Crystal; Symmetry; Case; Theory; Formation energy [eV per atom]
MgIn2S4; #227; -; r2SCAN+rVV10; -1.1
ThCoH4; #11; -; r2SCAN+rVV10; -0.4
Cs3PtH5; #127; -; r2SCAN; -0.4
CuAu-ordered GaAs0.5P0.5; -; -; r2SCAN+rVV10; -0.5
PbTeO3; I4mm; -; rev-vdW-DF2; -1.1
LaAuPb; #189; spin-unpolarized; r2SCAN; -0.7
Li2ZrN2; P-3m1; -; r2SCAN+rVV10; -1.4
BaBe2N2; #140; -; r2SCAN+rVV10; -1.2
RbVO2(OH)2; Fdd2; -; r2SCAN; -2.0
ordered K0.5Na0.5MgH3; #155; -; r2SCAN; -0.3
CsLi2(OH)3; #11; -; r2SCAN; -1.6
UV2O8; C2/m; -; r2SCAN+rVV10; -2.7